1L AgScP2Se6 (CuInP2S6 prototype), PE phase, fixed FE cell
functional: r²SCAN+rVV10
remark: not checked against measurements; it has no polar well
energy relative to the polar form: 0.0 meV per 10-atom cell